Computed values

bare non-crystalline Al2O3, O atom (bonded to H and C, and to Al of the surface) of intact adsorbed EtOH, coverage 0.90 per nm² / HSE06 ΔSCF on r2SCAN+rVV10 geometries (remark: one small patch, and a learned potential made the glass; at best metastable, as a reacted form is lower) / binding energy E_b of the oxygen 1s level with respect to the vacuum level of the surface without adsorbates (calibrated to one measured line): 540.54 eV / ΔE_B(O 1s) relative to the substrate line: 3.71 eV
hydroxyl-terminated monoclinic HfO2 (-111) (terminal OH: 2.3 nm⁻², bridging OH: 2.3 nm⁻², H2O: 2.3 nm⁻²), O atom (in C9H21O3Ti; bonded to C and Ti; one of 2 alike) of the adsorbed product of the step O-H* + Ti(OiPr)4 → O-Ti(OiPr)3* + iPrOH, coverage 0.76 per nm² / PBEsol ΔSCF on r2SCAN+rVV10 geometries (remark: its lab check passed, but had no case like this; the product may have lower forms) / binding energy E_b of the oxygen 1s level with respect to the vacuum level of the surface without adsorbates (calibrated to one measured line): 535.88 eV / ΔE_B(O 1s) relative to the substrate line: 0.99 eV